Simulation summary

bare, unpassivated (001) surface of the monoclinic polymorph of HfO2, surface Hf atom (bonded to 6 O; 0.8 Å below the adsorbate-free surface's top heavy atom) beside intact adsorbed SiMe2(NMe2)2, coverage 0.95 per nm² | PBEsol ΔSCF on r²SCAN+rVV10 geometries (remark: its lab check passed, but had no case like this; the surface is metastable, as it has a lower form; its calibration, in a metal, may not carry over; a bond of the surface opens; less sure for a transition metal in a compound) | binding energy E_b of the hafnium 4f7/2 level with respect to the vacuum level of the surface without adsorbates (calibrated to one measured line) 21.49 eV